First-principles data

crystal  space group  method  maximum local moment m_max [μ_B]  net magnetization [T]  absolute spin polarisation at the Fermi level [%]  energy advantage of parallel spin alignment over the best alternative arrangement [meV per magnetic atom]
U4BC3  C2/m  DFT (r2SCAN)  1.47  0.00  0.0  -5